DFT results

When a Cr2Ta2O11(0001) slab in R-3m is calculated with the study of adsorption in HSE06+D4 (starting from r2SCAN+rVV10's structures), the ΔE_H* (HSE06+D4) is -1.14 eV. When Ba6Sr20MgO26 in I4mm is calculated with r2SCAN, the ε∞ (r2SCAN) is 3.95. When LiInSe2 in I4_1/amd is calculated with r2SCAN+rVV10, the magnetic moment is 0.00 μ_B/atom. We ran r2SCAN on YHf2N4 in I-42d and found that its heat of formation is -1.54 eV atom⁻¹.